Calculated properties

HSE06 hybrid DFT predicts that a (1 1 0) slab of CsPdCl3 [Ibam, no. 72] (d_slab = 8.3 Å) has an ionization potential of 6.74 eV.
r2SCAN meta-GGA gives a (11-20) film of YCuP (about 8 Å thick (on the ordered crystal's own axes), with Co for the outermost Cu) a density of electronic states g(E) within roughly 0.2 eV on either side of the Fermi level of 0.351 states/eV per atom, a spin polarisation near the Fermi level of -43.21 % and a maximum spin magnetic moment on a single atom of 1.534 μB.
DFT (PBEsol) gives KAg2PSe4 [I-42m, no. 121] a calculated lowest direct band-gap energy E_dir of 0.843 eV.
HSE06 hybrid DFT gives a (1 0 0) slab of Mo4Cr3 [I4/mmm, no. 139] (d_slab = 6.0 Å) a work function φ of 3.75 eV.
DFT (PBEsol) gives Zr2NiGe2 [C2/m, no. 12] a density of electronic states g(E) within roughly 0.2 eV on either side of the Fermi level of 0.545 states/eV per atom, a Voigt–Reuss–Hill shear modulus of 84.80 GPa, a modulus of elasticity (Hill average) of 215.1 GPa, a Poisson's ratio (Voigt–Reuss–Hill average) of 0.268, a longitudinal wave speed cL in a polycrystal of 5.867 km s⁻¹ and a S-wave velocity of the polycrystalline material of 3.301 km s⁻¹.
SevenNet-0 (machine-learned potential) gives a (10-10) slab of Mn2Ga2Si [P-3m1, no. 164] (d_slab = 10.4 Å) a surface energy σ of 1.56 J m⁻².
HSE06 hybrid DFT gives a (0 1 0) slab of ScTiGe4 [Amm2, no. 38] (d_slab = 5.6 Å) a work function φ of 4.35 eV.
DFT (PBEsol) predicts that U3Fe2PtGa3 [P-6] (remark: doubtful) has a V/N of 16.6 Å³ per atom.
HSEsol predicts that Co3PtNi3 [P6_3/m, no. 176] has a calculated band-gap energy of 0.00 eV.
r2SCAN+SOC predicts that Te substituting for P in In2Al3PAs4 [P1] (1 in 4) (remark: doubtful: it includes the strain energy of another functional's geometry) has a substitutional energy of 1.43 eV.
N12 predicts that a (1 0 0) slab of beta-lead dioxide [P4_2/mnm, no. 136] (d_slab = 12.5 Å) has a calculated lowest direct band-gap energy E_dir of 0.250 eV.
vdW-DF3-opt2 predicts that Ag3Cu4 [Cm, no. 8] has a calculated band-gap energy of 0.00 eV.
vdW-DF-cx gives a (1 0 0) slab of Y5PtS4 [I4/mmm, no. 139] (d_slab = 7.8 Å) a work function φ of 2.66 eV.
r2SCAN meta-GGA predicts that a neutral B interstitial in Ta4VN5 [P-6m2] (40-atom cell, from the pure elements) has an E_form of 4.32 eV.
SevenNet-l3i5 (machine-learned potential) predicts that Cd2SeS [Pmc2_1, no. 26] has a V/N of 28.1 Å³ per atom.
DFT (PBEsol) gives Sc2Si3Ge3 [C2/m, no. 12] a V/N of 17.0 Å³ per atom.